Au$_2$Ga$_2$MgSr [P$\bar{3}$m1, No. 164] by OFR2 (remark: doubtful: it includes the strain energy of another functional's geometry) → ΔE$_f$ -0.61 eV/atom
Co$_4$CuO$_8$Pt$_3$ [R$\bar{3}$m, No. 166] by PBEsol → ΔE$_f$ -0.94 eV/atom
Mg$_2$Pd$_3$Pt$_9$Sc$_2$ [I4/mmm, No. 139] by MS1 (remark: doubtful: it includes the strain energy of another functional's geometry) → ΔE$_f$ -0.83 eV/atom
Co$_2$Ni$_4$Pt [Imm2, No. 44] by BEEF-vdW (remark: doubtful: it includes the strain energy of another functional's geometry) → ΔE$_f$ 0.01 eV/atom
S$_4$Te$_2$W$_3$ [Cm, No. 8], two-dimensional crystal, layer number N = 1 by SevenNet-0+D3(BJ) (machine-learned potential) → ΔE$_f$ -0.59 eV/atom
ordered Al$_{0.5}$In$_{0.125}$Ga$_{0.375}$N [Cm, No. 8] by r²SCAN → ΔE$_f$ -1.07 eV/atom
Al$_5$Fe$_2$Ti [I4/mmm, No. 139] by PBEsol (remark: doubtful: it relaxed to a cell whose proportions differ from the given one's by over 8%) → ΔE$_f$ -0.37 eV/atom
Co$_2$ScTi [P4/mmm, No. 123] by LDA (remark: doubtful: it includes the strain energy of another functional's geometry) → ΔE$_f$ -0.41 eV/atom